First-principles data

Compound  Space group  Case  Method  Result
Zr5Ga3  -  (101) thin film, thickness of about 7 Å, with substitution of the outermost Ga by Al  HSE  average DOS within approximately ±0.2 eV of the Fermi level 0.814 states/eV per atom
Y3Te2S2  C2/m, No. 12  (001)-oriented surface, film 7.2 angstroms in thickness  HSEsol  average DOS within approximately ±0.2 eV of the Fermi level 0.306 states/eV per atom
SrPt2InSb  P21/m  (010) surface, 6.8 Å film  TM  average DOS within approximately ±0.2 eV of the Fermi level 0.655 states/eV per atom
Pt3Zn2  -  (0001) film, about 11 Å thick ({111} on the underlying cubic axes)  r²SCAN  average DOS within approximately ±0.2 eV of the Fermi level 0.471 states/eV per atom
TiAu  -  (100) thin film, thickness of about 14 Å, with substitution of the outermost Au by Ag  GGA-PBEsol  average DOS within approximately ±0.2 eV of the Fermi level 1.150 states/eV per atom; spin polarization near the Fermi level 1.58 %; largest atomic spin magnetic moment 0.896 μB
Nb6NiCu  I4/mmm, No. 139  (100)-oriented surface, film 6.9 angstroms in thickness  GGA-PBEsol  average DOS within approximately ±0.2 eV of the Fermi level 1.172 states/eV per atom
ScZr2Fe  Pnma  (110) surface, 7.7 Å film  HSE03  average DOS within approximately ±0.2 eV of the Fermi level 0.832 states/eV per atom
TiMoAl4  -  (001) film, about 12 Å thick ({001} on the underlying tetragonal axes)  GGA-PBEsol  average DOS within approximately ±0.2 eV of the Fermi level 0.619 states/eV per atom; largest atomic spin magnetic moment 0.000 μB
ZrNiBi  Cmcm, No. 63  -  rVV10  average DOS within approximately ±0.2 eV of the Fermi level 0.642 states/eV per atom
RhPdZnGa  P4mm, No. 99  (110)-oriented surface, film 12.9 angstroms in thickness  TASK  average DOS within approximately ±0.2 eV of the Fermi level 0.260 states/eV per atom
ZrIrPtZn  I-4m2, No. 119  -  LDA  average DOS within approximately ±0.2 eV of the Fermi level 0.313 states/eV per atom; average band velocity magnitude at E_F 7.203 10⁵ m/s
TaWN  P31m, No. 157  (10-10)-oriented surface, film 4.5 angstroms in thickness  r²SCAN  average DOS within approximately ±0.2 eV of the Fermi level 0.914 states/eV per atom